{"formula": "Hf0.5Zr0.5O2 with the monoclinic P21/c crystal structure", "case": "clamped to the polar phase's (011) plane at +3% biaxial strain, in its own lowest orientation, one quasi-random Hf16Zr16O64 cell", "xc": "DFT-PBEsol", "remark": "not checked against measurements", "energy relative to the polar orthorhombic Pca2_1 film [meV per formula unit]": -26.4}
{"formula": "ZrO2, polar orthorhombic phase (Pca21)", "case": "clamped to the polar phase's (011) plane at +1% biaxial strain, in its own lowest orientation", "xc": "HSE06 on r2SCAN+rVV10 geometries", "remark": "not checked against measurements", "energy relative to the polar orthorhombic Pca2_1 film [meV per formula unit]": 0.0}
{"formula": "monoclinic (P21/c) HfO2 with Al on 12.5% of the cation sites and compensating vacancies on 3.12% of the O sites", "case": "clamped to the polar phase's (111) plane at -2% biaxial strain, in its own lowest orientation, one quasi-random Hf28Al4O62 cell", "xc": "r2SCAN+rVV10", "remark": "not checked against measurements; a more distorted form of the stress-free polar phase is lower", "energy relative to the polar orthorhombic Pca2_1 film [meV per formula unit]": -53.9}
{"formula": "magnesium-doped HfO2, antipolar orthorhombic phase (Pbca), 6.25% of cation sites doped, 3.12% of oxygen sites vacant as compensation", "case": "clamped to the polar phase's (111) plane at 0% biaxial strain, in its own lowest orientation, one quasi-random Hf30Mg2O62 cell", "xc": "DFT (r2SCAN)", "remark": "not checked against measurements", "energy relative to the polar orthorhombic Pca2_1 film [meV per formula unit]": -7.7}